r²SCAN gives ordered Ge0.5Si0.5O2 in P-421m a modulus of rigidity of 183 GPa and a Young's modulus of elasticity of 451 GPa.